DFT results

Within RPBE, Sb diffusion along the (11-21)[1-100] symmetric tilt grain boundary in hcp Ru (remark: the same calculation in r2SCAN missed its lab check) is found to have an energy penalty for substitutional occupancy by Sb relative to its most stable state there of 0.00 eV and an excess energy of the Sb_Ru–V_Ru defect complex over the most favorable Sb state there of 1.15 eV.